Ta$_{8}$Rh in I4/mmm by PET-OMat-S (machine-learned potential) => bulk elastic modulus 199 GPa